Simulation summary

BCT-ZnO, [001] axis strained uniaxially by +0.8% by r²SCAN → strain energy Es 0.297 meV atom⁻¹, σ (uniaxial, tension positive) 0.936 GPa
Sn2Ge4SiC (Fmm2, orthorhombic), [001] axis strained uniaxially by +2.4% by HSE06 → computed VBM–CBM gap 0.00 eV
Ba3Hf2O7 (I4/mmm, tetragonal), (100) biaxial strain, ε = -1.5% by HSE06 → computed Eg (direct) 5.242 eV
Ti4AsPS4 (P2/m, monoclinic) by r2SCAN+D3(BJ) → ρ_calc 3.939 g/cm3, mean nearest-neighbour distance 2.429 Å, unit cell dimension a 6.015 Å, b 3.462 Å, c 8.849 Å, conventional unit cell angle β 103.2 °
Ag2Ni5 (I4/mmm, tetragonal) by GGA-PBEsol → ρ_calc 9.923 g/cm3, mean nearest-neighbour distance 2.473 Å, unit cell dimension a 2.623 Å, c 24.77 Å, average distance from the Ni site to its first coordination shell 2.561 Å
Zr2Pt2AlSb (I-42d, tetragonal) by DSH → computed Eg (direct) 1.277 eV
Pd2AgSn2 (P-3m1, trigonal) by BEEF-vdW → ΔEf -0.34 eV per atom
Li2ClI (I-42d, tetragonal) by PBE0 → computed VBM–CBM gap 6.20 eV
CaP4 (P2_1/c, monoclinic) by r²SCAN → electron effective mass 0.82 m_0
Ni2PdS4 (Cmmm, orthorhombic), under 12 GPa by PET-MAD-S 1.6 (machine-learned potential) (remark: without LO-TO splitting) → highest phonon wavenumber at q = 0 (without LO–TO splitting) 353 cm⁻¹
CaCo2O6 (P-31m, trigonal), [11-20] axis strained uniaxially by +1.5% by HSE12s → volume 11.5 Å³/atom
Zr3SnO (Pm-3m, cubic) by r²SCAN → wavenumber of the lowest-lying optical phonon at the Brillouin zone centre (negative if imaginary) 54.57 cm⁻¹
ZnS (P3m1, trigonal), -1.5% biaxial strain in (10-10), no Poisson relaxation by DD-r2SCANH → computed VBM–CBM gap 4.04 eV; vs observed: unstrained ZnS (β, F-43m): band gap 3.6 eV (0 K)
Mg2SrO3 (P-3m1) by GGA-PBEsol → second-order elastic constant C13 65.64 GPa, second-order elastic constant C33 277.9 GPa, second-order elastic constant C44 85.20 GPa, ν_VRH 0.248, vL (polycrystal) 7.219 km/s, transverse elastic wave velocity in the polycrystal 4.178 km/s
AgBi3Se6 (P-1, triclinic) by MACE-MPA-0 (machine-learned potential) → volume 28.5 Å³/atom
Rb3NbSeTe3 (R3m, rhombohedral), (0001) biaxial strain, ε = +2.4% by evGW0@r2SCAN → computed Eg (direct) 3.009 eV